Computed values

Formula  Space group  Case  Functional  Nearest-neighbor distance of Cd in bulk, q = -1 [angstrom]  Löwdin atomic charge on Cd in the bulk (q = -1) [e]
cubic AlSb  F-43m, #216  Al-site Cd at the 30° Sb-core Shockley partial, Burgers vector 1/6⟨112⟩, line along ⟨110⟩, glide plane (111), core structure: glide set, with its core atoms paired along the line, one defect per 17.5 Å of line  r2SCAN meta-GGA  2.77  1.20